| formula | symmetry | case | method | remark | binding energy (positive for attraction) [eV] |
|---|---|---|---|---|---|
| Ru | P63/mmc | Si-O pair (Si on Ru's site and interstitial O), 96-site supercell, 2.94 Å apart, sharing 3 host neighbours, O beside 4 Ru | DFT-r2SCAN | not checked against measurements | -0.218 |
| Mo | Im-3m, #229 | interstitial H paired with Cl substituting for Mo, 108-site cell, 2.17 Å separation, no common host neighbours, H with 3 Mo neighbours | RPBE on rescaled r2SCAN geometries | not checked against measurements | 0.436 |